Computed values

Q: What does r2SCAN give for RhAgCuAl5 (P3m1)?
A: The lattice constant a is 4.253 Å, the lattice constant c is 7.887 Å, the density is 5.500 g/cm³ and the mean distance to the nearest neighbour is 2.495 Å.

Task: estimate the PBEsol result for Ca3In2Ge4 (C2/m).
Answer: density of states within about 0.2 eV of the Fermi level 0.253 states/eV per atom

Q: What does LAK give for NiPdSn8 (C222) (remark: doubtful)?
A: The density of states within about 0.2 eV of the Fermi level is 0.343 states/eV per atom.

Q: What does PBEsol give for VZnGa (P63/mmc) (at 3 GPa)?
A: The net magnetic moment is 0.33 μB/atom.

Q: What does r2SCAN give for RuIn3 (P42/mnm) ([100] axis strained uniaxially by -1.6%)?
A: The volume is 22.4 Å³/atom.

Task: estimate the rev-vdW-DF2 result for MoTiS2Se2 (P-6m2).
Answer: density 5.157 g/cm³, mean distance to the nearest neighbour 2.489 Å, lattice constant a 3.317 Å, lattice constant c 12.37 Å and mean distance from the Ti site to its 6 nearest neighbours 2.437 Å

Q: What does r2SCAN give for Ti2TaSn (P42/mmc) (-1% equibiaxial strain in (001))?
A: The lattice constant a is 5.180 Å, the lattice constant c is 5.326 Å, the density is 9.190 g/cm³, the mean distance to the nearest neighbour is 2.666 Å, the shortest distance from Ta to its first shell of neighbours is 2.663 Å and the longest distance from Ta to its first shell of neighbours is 3.179 Å.

Q: What does mTASK give for 1T-NbS2?
A: The density of states within about 0.2 eV of the Fermi level is 0.523 states/eV per atom and the mean Fermi velocity is 5.060 10⁵ m/s.

Task: estimate the PBEsol result for Ag5Cu3 (Amm2) ([010] axis strained uniaxially by -1.6%) (remark: doubtful).
Answer: energy relative to the unstrained cell 1.379 meV/atom

Task: estimate the PBEsol+SOC result for full-Heusler ZrCo2Ga (Fm-3m) (-1% biaxial strain in the (001) plane).
Answer: density of states within about 0.2 eV of the Fermi level 0.519 states/eV per atom, largest spin moment on one atom 0.545 μB and largest orbital moment on one atom, in size 0.014 μB

Q: What does SevenNet-l3i5 (machine-learned potential) give for TaNb6Co6 (R-3m) (-1.5% equibiaxial strain in (10-10))?
A: The energy relative to the unstrained cell is 5.357 meV/atom and the mean in-plane stress, positive in tension is -4.026 GPa.

Q: What does HISS give for NiPd4In (Cmmm) (P = 1.5 GPa) (remark: doubtful: it relaxed to a cell whose proportions differ from the given one's by over 8%)?
A: The volume is 15.1 Å³/atom.